Calculated properties

Q: What does ωB97M-V/SMD//B3LYP-D4 with no outer waters give for aqueous [Ti(C6H4NO2)(OH)3(H2O)] (distorted octahedral, singlet, ligand bound by 1 carboxyl O and 1 ring N; ligand, in any protonation state: picolinate)?
A: The Wiberg bond index between Ti and the carboxyl O of the ligand is 0.45, the Wiberg index of the bond between titanium and the ligand's endocyclic nitrogen is 0.31, the Ti–OH Wiberg bond index (min) is 0.90, the highest WBI among the Ti–OH bonds is 0.99 and the Ti–OH₂ bond order (Wiberg) is 0.22.